Formula & Space group & Case & Theory & Remark & Surface energy [J m-2] \\
\hline
(010)-oriented intermetallic TaRh2 surface & Cmcm & film 11.9 angstroms in thickness & MACE-MPA-0 (machine-learned potential) & - & 2.48 \\
Pd5Au4Ag2 & P-1 & (100) surface, 4.8 Å film & hybrid DFT (HSE06) & doubtful: it includes the strain energy of another functional's geometry & 1.46 \\
(001)-oriented intermetallic Ga2Al surface & P4/mmm & film 18.4 angstroms in thickness & LDA (VWN) & doubtful: it includes the strain energy of another functional's geometry & 0.65 \\
RuCo2Al3 & P4/mmm & (110) surface, 6.1 Å film & MACE-MPA-0 (machine-learned potential) & - & 2.08 \\
titanium nickel silicide TiNi2Si6 & P-3m1 & (10-10) slab, film 6.4 angstroms in thickness & vdW-DF & doubtful: it includes the strain energy of another functional's geometry & 1.23 \\
Cd3HgS4 & Pmn21 & (010) surface, 14.3 Å film & Stillinger-Weber (force field) & - & 0.69 \\
(110)-oriented intermetallic BaLa2Zn3 surface & P4/mmm & film 10.7 angstroms in thickness & hybrid DFT (HSE06) & doubtful: it includes the strain energy of another functional's geometry & 0.63 \\
Ti2NbMoC4 & R-3m & (11-20) surface, 4.6 Å film & DFT (r2SCAN) & - & 3.43 \\
(001)-oriented KBH4 surface & P42/nmc & film 6.5 angstroms in thickness & DFT (LDA) & - & 0.18 \\
cesium uranium gold telluride CsUAuTe3 & Cmcm & (110) slab, film 12.5 angstroms in thickness & DFT (LDA) & doubtful: it includes the strain energy of another functional's geometry & 0.50 \\
(010)-oriented PtGeTe surface & Pca21 & film 12.6 angstroms in thickness & DFT (LDA) & doubtful: it includes the strain energy of another functional's geometry & 0.83 \\
(100)-oriented Li2ZnSiS4 surface & I-4 & film 8.3 angstroms in thickness & hybrid DFT (HSE06) & - & 0.57 \\
(110)-oriented intermetallic Ti3Au5 surface & P4/mmm & film 7.2 angstroms in thickness & DFT (PBEsol) & - & 1.47 \\
AgNbSe3 & Cmcm & (100) surface, 3.5 Å film & DFT (r2SCAN) & - & 0.45 \\
sodium magnesium copper fluoride NaMgCuF6 & P312 & (11-20) slab, film 5.1 angstroms in thickness & hybrid DFT (HSE06) & doubtful: the run may have ended in a false, metastable or unconverged electronic or spin state & 0.70 \\
Li4UO5 & I4/m & (110) surface, 4.7 Å film & hybrid DFT (HSE06) & - & 0.53 \\
(010)-oriented Cd3S2Te surface & Imm2 & film 19.3 angstroms in thickness & r²SCAN+D3(BJ)-ATM+SOC & doubtful: it includes the strain energy of another functional's geometry & 0.55 \\
(100)-oriented intermetallic TaVMo surface & P4/nmm & film 7.8 angstroms in thickness & DFT (r2SCAN) & - & 2.95 \\
HfTiTa2Ge2 & I4mm & (100) surface, 7.6 Å film & hybrid DFT (HSE06) & doubtful: it includes the strain energy of another functional's geometry & 2.48 \\
EuGa4 & I4/mmm & (100) surface, 4.3 Å film & DFT (r2SCAN) & - & 0.85 \\
(101)-oriented RbIF surface & I4/mmm & film 8.1 angstroms in thickness & hybrid DFT (HSE06) & doubtful: it includes the strain energy of another functional's geometry & 0.12 \\
(110)-oriented KHSeO3 surface & P-1 & film 10.0 angstroms in thickness & DFT (r2SCAN) & - & 0.25 \\
sodium cadmium indium sulfide NaCd2InS4 & I-42m & (100) slab, film 15.1 angstroms in thickness & hybrid DFT (HSE06) & - & 0.56 \\
(110)-oriented intermetallic La5Zn4Al surface & P4/mmm & film 10.4 angstroms in thickness & r²SCAN+SOC & - & 0.81 \\